With PET-OMat-S (machine-learned potential), we obtain for WC-type NbN (P-6m2) (+1.2% shear strain between [1-100] and [11-20]) (remark: without LO-TO splitting) a top zone-centre optical mode of 531 cm⁻¹.
With LDA, we obtain for rhombohedral indium oxide ((0001) plane strained biaxially by +2%, remaining dimensions unchanged) a calculated VBM–CBM gap of 0.73 eV. Measurements on unstrained In2O3 (corundum type, R-3c) find a band gap of 3.0 eV (approximate).
With PBEsol, we obtain for monoclinic GaInS$_{3}$ (C2/m, No. 12) a heat of formation of -0.53 eV/atom.
With r²SCAN+rVV10, we obtain for cubic FeCo$_{3}$ (Pm$\bar{3}$m, No. 221) a density of electronic states g(E) within roughly 0.2 eV on either side of the Fermi level of 0.586 states/eV per atom, a mean magnitude of the group velocity on the Fermi surface of 4.941 10⁵ m/s, a spin polarization ratio near the Fermi energy of -58.43 % and a largest on-site spin moment of 2.876 Bohr magnetons.
Calculations on ScInN2 (R-3m) (-1.2% biaxial strain in the (0001) plane) with PET-OMat-S (machine-learned potential) yield a cell volume per atom of 12.1 Å^3/atom.
With rev-vdW-DF2, we obtain for MoVS4 (P-6m2) (at 1 GPa) a density of electronic states g(E) within roughly 0.2 eV on either side of the Fermi level of 0.359 states/eV per atom, a spin polarization ratio near the Fermi energy of -34.17 % and a largest on-site spin moment of 0.631 Bohr magnetons.
With PBE, we obtain for InBPSb (Pmm2) a cell volume per atom of 22.0 Å^3/atom.
With PBEsol, we obtain for orthorhombic GaIn$_{3}$Sb$_{2}$P$_{2}$ (Cmm2, No. 35) (external pressure of 3 GPa) a cell volume per atom of 26.9 Å^3/atom.